r2SCAN+D3(BJ) predicts that InGa₃Se₃S in P3m1, trigonal (+2% biaxial strain in the (0001) plane) has a strain normal to the (0001) plane of -1.491 %.

DFT (PBEsol) gives In₃AlP₄ in R3m, rhombohedral (-2% biaxial strain in the (0001) plane) a strain normal to the (0001) plane of 1.226 %.

rev-vdW-DF2 gives 1T-TaSe2 in P-3m1 (-1% biaxial strain in the (0001) plane) a strain normal to the (0001) plane of 0.597 %.

PBE+D3(BJ) gives Bi2InSbTe6 in R3m (+1.2% biaxial strain in the (0001) plane) a strain normal to the (0001) plane of -1.430 %.

PBE+D3(BJ) gives 2H-WSe₂ in P6₃/mmc, hexagonal (+1.2% biaxial strain in the (0001) plane) a strain normal to the (0001) plane of -0.453 %.

DFT (PBE) predicts that Hg₂AsF in P6̄m2, hexagonal (-1.5% biaxial strain in the (0001) plane) has a strain normal to the (0001) plane of 0.678 %.

DFT (PBE) gives WMo₃N₄ in P6̄m2, hexagonal (-1.5% biaxial strain in the (0001) plane) a strain normal to the (0001) plane of 0.830 %.

DFT (PBEsol) gives ScIn₃O₆ in R3, rhombohedral (-1.5% biaxial strain in the (0001) plane) a strain normal to the (0001) plane of 1.638 %.

DFT (PBE) gives MgZnTi₂O₆ in R3, rhombohedral (-0.5% biaxial strain in the (0001) plane) a strain normal to the (0001) plane of 0.368 %.

PBE+D3(BJ) gives Hf₃Zr₂Se₁₀ in P3̄m1, trigonal (+1% biaxial strain in the (0001) plane) a strain normal to the (0001) plane of -0.395 %.

DFT (PBE) gives Ru₅Rh in P3̄m1, trigonal (-2.4% biaxial strain in the (0001) plane) a strain normal to the (0001) plane of 1.420 %.

DFT (PBE) gives hexagonal La₂O₃ (+2% biaxial strain in the (0001) plane) a strain normal to the (0001) plane of -2.419 %.

DFT (PBEsol) gives hexagonal LiO (-1.5% biaxial strain in the (0001) plane) a strain normal to the (0001) plane of 0.262 %.

PBE+D3(BJ) predicts that TaNbS₂Te₂ in P6̄m2, hexagonal (-1.5% biaxial strain in the (0001) plane) has a strain normal to the (0001) plane of 1.289 %.

DFT (PBEsol) predicts that GeSi5C2 in R3m (+2% biaxial strain in the (0001) plane) has a strain normal to the (0001) plane of -1.837 %.

DFT (PBE) predicts that AgSbSeTe in P3m1, trigonal (+2% biaxial strain in the (0001) plane) has a strain normal to the (0001) plane of -2.012 %.

PBE+D3(BJ) gives TaWMo₂Se₈ in P6̄m2, hexagonal (-0.8% biaxial strain in the (0001) plane) a strain normal to the (0001) plane of 0.289 %.

DFT (PBE) predicts that Li2RhPtGa4 in R-3m (+2% biaxial strain in the (0001) plane) has a strain normal to the (0001) plane of -1.202 %.

DFT (PBEsol) predicts that Ti8C5 in R-3m (+1.5% biaxial strain in the (0001) plane) has a strain normal to the (0001) plane of -0.833 %.

DFT (PBE) gives Li₂TaAsO₆ in R3, rhombohedral (+2.4% biaxial strain in the (0001) plane) a strain normal to the (0001) plane of -1.497 %.

DFT (PBEsol) gives HfZr in P6̄m2, hexagonal (-1.5% biaxial strain in the (0001) plane) a strain normal to the (0001) plane of 1.175 %.

DFT (PBEsol) predicts that Cu₂GaAlO₄ in P3̄m1, trigonal (+2% biaxial strain in the (0001) plane) has a strain normal to the (0001) plane of -0.759 %.

DFT (PBE) predicts that Sc₅In₂N₇ in R3̄m, rhombohedral (+0.75% biaxial strain in the (0001) plane) has a strain normal to the (0001) plane of -0.359 %.

r2SCAN meta-GGA gives alpha-Ga₂O₃ in R3̄c, rhombohedral (+1.2% biaxial strain in the (0001) plane) a strain normal to the (0001) plane of -0.876 %.

DFT (PBEsol) predicts that Hg₄SeTe₃ in R3m, rhombohedral (-3% biaxial strain in the (0001) plane) has a strain normal to the (0001) plane of 2.610 %.

PBE+D3(BJ) gives PtS₂ in P3̄m1, trigonal (+2% biaxial strain in the (0001) plane) a strain normal to the (0001) plane of -2.921 %.

DFT (PBE) gives ScVC₂ in R3̄m, rhombohedral (+1.5% biaxial strain in the (0001) plane) a strain normal to the (0001) plane of -0.999 %.

DFT (PBEsol) gives Na₃LiS₄ in P3̄m1, trigonal (-1.2% biaxial strain in the (0001) plane) a strain normal to the (0001) plane of 0.403 %.

DFT (PBEsol) predicts that Ni₂AsBi in P6̄m2, hexagonal (+1.5% biaxial strain in the (0001) plane) has a strain normal to the (0001) plane of -2.080 %.

rev-vdW-DF2 gives WMoSeTe₃ in P3m1, trigonal (-0.8% biaxial strain in the (0001) plane) a strain normal to the (0001) plane of 0.383 %.

PBE+D3(BJ) predicts that ZrTiBr₃Cl₃ in P31m, trigonal (+1% biaxial strain in the (0001) plane) has a strain normal to the (0001) plane of -0.116 %.

DFT (PBEsol) predicts that rhombohedral Sb in R3̄m, rhombohedral (-1.5% biaxial strain in the (0001) plane) has a strain normal to the (0001) plane of 1.768 %.